First-principles data

Formula & Space group & Method & Atomic volume [Å3/atom] \\
\hline
strontium tungstate & I41/amd & r2SCAN & 17 \\
CuAg3Zn2Si2S8 & C2 & HSE06 & 20 \\